Compound & System & Functional & Remark & Activation barrier (from the adsorbed state) [eV] & Transition-state energy (relative to the separated reactants) [eV] & Reverse barrier (from the adsorbed products) [eV] \\
\hline
amorphous Si3N4 with surface concentrations [F] = 4.3 nm⁻² and [NH] = 4.3 nm⁻² & etch step (*N)2(*NH)SiF + HF(g) + HF(g) → (*N)(*NH)SiF2 + *NH + HF(g) (HF breaking the Si-N back bond (to *N), with a second HF as the proton's relay), at the Si that starts bonded to F at 1.59, N at 1.69, N at 1.80 and N at 1.84 Å, whose 1.80 Å bond breaks, 1.16 nm² cell & RPBE//r²SCAN+rVV10 & r2SCAN+rVV10 missed its lab check on barriers; its edge-sharing tetrahedra may be unusually reactive; one patch of a glass that a learned potential made; one site of one small amorphous model; the surface is metastable, as it has a lower form & 1.51 & 0.94 & 0.90 \\